PET-OMat-S (machine-learned potential) run on SrCe3Hg4 [Im-3m] finished: formation energy = -0.36 eV/atom
rVV10 run on In2Bi2Te5 [P-3m1] finished: DOS near E_F (about ±0.2 eV) = 0.401 states/eV per atom, Hill shear modulus = 12.88 GPa, Hill-averaged Young's modulus = 34.60 GPa, C11 = 57.85 GPa, C12 = 25.57 GPa, C13 = 29.88 GPa
PBEsol run on kotulskite (PdTe) [P6_3/mmc], (0001)-plane biaxial strain: +1% (remark: without LO-TO splitting) finished: top zone-centre optical mode = 194 cm-1
HSE06+D3(BJ) run on ThSe2Cl2 [C2/m], (001)-plane biaxial strain: -1.5% (remark: without LO-TO splitting) finished: top zone-centre optical mode = 303 cm-1